Computed values

trigonal CoCu2 (P-3m1, no. 164) / EAM (force field) (remark: without LO-TO splitting) / ω_max(Γ): 246 cm-1
LiSmS2 (R-3m) / SevenNet-0 (machine-learned potential) (remark: without LO-TO splitting) / ω_max(Γ): 269 cm-1
rhombohedral BiCa2SbO6 (R-3, no. 148), at the lattice parameters of Ba2BiSbO6 / DFT-PBEsol (remark: without LO-TO splitting) / ω_max(Γ): 561 cm-1
SnSe2O6 (P21/c), +2.4% biaxial strain in the (100) plane, other dimensions held / DFT-r2SCAN (remark: without LO-TO splitting) / ω_max(Γ): 872 cm-1